One impact of a neutral 50 eV Ar atom on hydroxylated monoclinic HfO2(-111), with 2.3 terminal OH, 2.3 bridging OH and 2.3 H2O per nm² (incident along the surface normal, on a trajectory passing 1.16 Å from the H atom 0.2 Å above the top and 1.18 Å from the O atom 0.3 Å below the top, substrate at 0 K, at the moment of maximum force on the projectile) was studied in RPBE on r²SCAN geometries (remark: not checked against measurements; one trajectory, not a mean), where its potential energy change ΔE_pot from the resting slab and far-off projectile equals 29.19 eV.